DFT results

We ran HISS on a (10-10) film of Y3Rh2Au3 (about 12 Å thick (on the ordered crystal's own axes), with Ru for the outermost Rh) and found that its calculated band gap is 0.00 eV.

When NaTlCdTe2 (space group C2/m) is calculated with hybrid DFT (HSE06), the calculated widest gap near the Fermi level is 1.653 eV and the calculated gap between filled and empty levels is 1.653 eV.